DFT results

Task: estimate the PBEsol result for tetragonal Ga1 Pt2 Sr1 Ti1 (I-4m2) (remark: without LO-TO splitting).
Answer: highest-frequency Γ mode without LO–TO splitting 249 cm-1

Task: estimate the r2SCAN result for rhombohedral Ca1 Li2 Na2 P2 (R-3m) (-1.6% uniaxial strain along [1-100]) (remark: without LO-TO splitting).
Answer: highest-frequency Γ mode without LO–TO splitting 429 cm-1

Task: estimate the N12 result for tetragonal Ag1 Al1 Ti2 (P4/mmm) (remark: without LO-TO splitting).
Answer: highest-frequency Γ mode without LO–TO splitting 327 cm-1

Q: What does r2SCAN give for tetragonal Mn1 Ta3 (P4/mmm) (remark: without LO-TO splitting)?
A: The highest-frequency Γ mode without LO–TO splitting is 267 cm-1.

Q: What does r2SCAN give for InCrO2 (R-3m) (+1.5% biaxial strain in the (11-20) plane, other dimensions held) (remark: without LO-TO splitting)?
A: The highest-frequency Γ mode without LO–TO splitting is 580 cm-1.

Q: What does r2SCAN give for Sr4Te3 (R-3m) (remark: without LO-TO splitting)?
A: The highest-frequency Γ mode without LO–TO splitting is 151 cm-1.

Q: What does r2SCAN give for pyrite-type GeN₂ (remark: without LO-TO splitting)?
A: The highest-frequency Γ mode without LO–TO splitting is 984 cm-1.

Q: What does MACE-MPA-0 (machine-learned potential) give for monoclinic As1 Au1 Te4 (C2/m) (-1.5% uniaxial strain along [100]) (remark: without LO-TO splitting)?
A: The highest-frequency Γ mode without LO–TO splitting is 146 cm-1.